Simulation summary

Task: estimate the PBEsol+D3 result for MgZnCl4 (space group C2/m) (+0.8% biaxial strain in the (100) plane).
Answer: energy relative to the unstrained cell 0.770 meV/atom and mean in-plane stress, positive in tension 0.788 GPa

Q: What does PBEsol give for Ge3Si3N8 (space group R3) (remark: doubtful)?
A: The hole mass (harmonic mean over directions) is 1.496 m_e.

Task: estimate the PBEsol result for Y3InN4 (space group I4/mmm) (remark: without LO-TO splitting).
Answer: highest zone-center phonon 464 cm⁻¹

Task: estimate the PBE+D3(BJ) result for γ-GaSe (-0.8% biaxial strain in the (0001) plane).
Answer: strain normal to the (0001) plane 0.519 %